Crystal & Symmetry & Case & Theory & Result \\
\hline
ZrWS4 & P-6m2 & -2% biaxial strain in the (0001) plane & PBE+D3(BJ) & strain-induced change in total energy 12.80 meV/atom; avg. in-plane stress (+ = tension) -5.183 GPa \\
ordered YSc$_{0.5}$In$_{0.5}$N$_{2}$ & C2/m & +2% biaxial strain in the (100) plane, other dimensions held & PET-MAD-S 1.6 (machine-learned potential) & strain-induced change in total energy 13.41 meV/atom; avg. in-plane stress (+ = tension) 7.784 GPa \\
Sb2SSeTe & R3m & -1.5% biaxial strain in the (0001) plane & PBE+D3(BJ) & strain-induced change in total energy 3.663 meV/atom; avg. in-plane stress (+ = tension) -1.451 GPa \\
2H-zinc(II) selenide & - & -0.75% biaxial strain in the (0001) plane & PBE & strain-induced change in total energy 0.855 meV/atom; avg. in-plane stress (+ = tension) -0.720 GPa \\
Rb$_{4}$GaVF$_{12}$ & P$\bar{3}$m1 & -3% uniaxial strain along [0001] & r²SCAN+D3(BJ) & strain-induced change in total energy 1.099 meV/atom; applied uniaxial stress (σ > 0 for tension) -0.773 GPa \\
Ruddlesden-Popper strontium orthostannate & I4/mmm & +0.8% biaxial strain in the (110) plane & r2SCAN & strain-induced change in total energy 1.258 meV/atom; avg. in-plane stress (+ = tension) 1.889 GPa \\
Y3AlO6 & Cm & -1.2% biaxial strain in the (001) plane & PET-OMAD-S (machine-learned potential) & strain-induced change in total energy 2.556 meV/atom; avg. in-plane stress (+ = tension) -2.542 GPa \\
Y$_{3}$Sc$_{4}$N$_{7}$ & Cm & -3% biaxial strain in the (001) plane & PBE & strain-induced change in total energy 31.77 meV/atom; avg. in-plane stress (+ = tension) -13.45 GPa \\
ordered GaTe$_{0.5}$Se$_{0.5}$ & P3m1 & -1.6% biaxial strain in the (0001) plane & r²SCAN+D3(BJ) & strain-induced change in total energy 5.094 meV/atom; avg. in-plane stress (+ = tension) -1.847 GPa \\
tetragonal BTO & - & -1.5% biaxial strain in the (100) plane & PBEsol & strain-induced change in total energy 5.205 meV/atom; avg. in-plane stress (+ = tension) -4.309 GPa \\
YSc2In3N6 & Cm & +2.4% biaxial strain in the (001) plane & MACE-MPA-0 (machine-learned potential) & strain-induced change in total energy 11.32 meV/atom; avg. in-plane stress (+ = tension) 5.609 GPa \\
Fe$_{7}$Ni & Im$\bar{3}$m & -3% uniaxial strain along [110] & EAM (force field) & strain-induced change in total energy 6.391 meV/atom; applied uniaxial stress (σ > 0 for tension) -5.654 GPa \\